Simulation summary

Task: estimate the PBEsol against the same mixture result for KOH·2H2O (P4mm) (compare: mixture).
Answer: PBEsol energy relative to the mixture of competing phases 8 meV per atom

Task: estimate the PBEsol against the same mixture result for tetragonal BaBeO₄H₄ (I4cm) (compare: mixture).
Answer: PBEsol energy relative to the mixture of competing phases 37 meV per atom

Task: estimate the PBEsol against the same mixture result for orthorhombic CoNbAs (Pnma) (compare: mixture).
Answer: PBEsol energy relative to the mixture of competing phases -105 meV per atom

Task: estimate the PBEsol against the same mixture result for tetragonal GaPt₂I₇ (I4₁) (compare: mixture).
Answer: PBEsol energy relative to the mixture of competing phases 80 meV per atom

Q: What does PBEsol against the same mixture give for BeB2C2 (Pmmn) (compare: mixture)?
A: The PBEsol energy relative to the mixture of competing phases is 34 meV per atom.

Q: What does PBEsol against the same mixture give for triclinic Pt₃Y₂Si (P1̄) (compare: mixture)?
A: The PBEsol energy relative to the mixture of competing phases is 45 meV per atom.

Q: What does PBEsol against the same mixture give for orthorhombic MgLiFrI₄ (I222) (compare: mixture)?
A: The PBEsol energy relative to the mixture of competing phases is 29 meV per atom.

Q: What does PBEsol against the same mixture give for half-Heusler YNiBi (F-43m) (compare: mixture)?
A: The PBEsol energy relative to the mixture of competing phases is -89 meV per atom.

Task: estimate the PBEsol against the same mixture result for rhombohedral CuF₃ (R3̄c) (compare: mixture).
Answer: PBEsol energy relative to the mixture of competing phases -102 meV per atom

Task: estimate the PBEsol against the same mixture result for rhombohedral Pt₃Li₄O₈ (R3̄m) (compare: mixture).
Answer: PBEsol energy relative to the mixture of competing phases 38 meV per atom

Task: estimate the PBEsol against the same mixture result for LaIrAs (I41md) (compare: mixture).
Answer: PBEsol energy relative to the mixture of competing phases 18 meV per atom

Q: What does PBEsol against the same mixture give for Be6B2O9 (P21) (compare: mixture)?
A: The PBEsol energy relative to the mixture of competing phases is 20 meV per atom.

Task: estimate the PBEsol against the same mixture result for TiP2 (Pnma) (compare: mixture).
Answer: PBEsol energy relative to the mixture of competing phases -111 meV per atom

Q: What does PBEsol against the same mixture give for tetragonal Ca₂NF (I4₁/amd) (compare: mixture)?
A: The PBEsol energy relative to the mixture of competing phases is -67 meV per atom.

Task: estimate the PBEsol against the same mixture result for hexagonal NiWP (P6̄2m) (compare: mixture).
Answer: PBEsol energy relative to the mixture of competing phases -7 meV per atom

Task: estimate the PBEsol against the same mixture result for triclinic PtBrCl (P1̄) (compare: mixture).
Answer: PBEsol energy relative to the mixture of competing phases 43 meV per atom

Task: estimate the PBEsol against the same mixture result for hexagonal Ta₄TiN₅ (P6₃/mmc) (compare: mixture).
Answer: PBEsol energy relative to the mixture of competing phases 27 meV per atom

Q: What does PBEsol against the same mixture give for tetragonal CuMnAs (P4/nmm) (compare: mixture)?
A: The PBEsol energy relative to the mixture of competing phases is 102 meV per atom.

Q: What does PBEsol against the same mixture give for triclinic Hf₅Sc₂O₁₃ (P1) (compare: mixture)?
A: The PBEsol energy relative to the mixture of competing phases is 28 meV per atom.

Task: estimate the PBEsol against the same mixture result for orthorhombic Ni₅SrSb₃ (Cmcm) (compare: mixture).
Answer: PBEsol energy relative to the mixture of competing phases -17 meV per atom

Q: What does PBEsol against the same mixture give for monoclinic Zn₂Si₂BN₅ (P2₁) (compare: mixture)?
A: The PBEsol energy relative to the mixture of competing phases is 114 meV per atom.

Q: What does PBEsol against the same mixture give for C-type AlP3O9 (Cc) (compare: mixture)?
A: The PBEsol energy relative to the mixture of competing phases is -90 meV per atom.

Task: estimate the PBEsol against the same mixture result for orthorhombic CuSrBa₃O₅ (Cmcm) (compare: mixture).
Answer: PBEsol energy relative to the mixture of competing phases 47 meV per atom

Task: estimate the PBEsol against the same mixture result for monoclinic RaN₆ (C2/c) (compare: mixture).
Answer: PBEsol energy relative to the mixture of competing phases 23 meV per atom